Computed values

Compound & Space group & Theory & Refractive index at long wavelengths & Electronic permittivity & Refractive index at 589 nm & Birefringence at long wavelengths & Birefringence at 589 nm & Onset of direct absorption at 1 per μm [eV] \\
\hline
SnSrBa & Pnma, No. 62 & r2SCAN shifted to the HSE06 gap & 3.78 & 14.3 & 3.58 & 0.186 & 1.032 & 0.48 \\